Task: estimate the r2SCAN result for orthorhombic Ca2RhIr4B4 in Fmmm.
Answer: average net Bader charge per Ca atom 1.43 e, average net Bader charge per Rh atom -0.50 e, average net Bader charge per Ir atom -0.63 e and average net Bader charge per B atom 0.04 e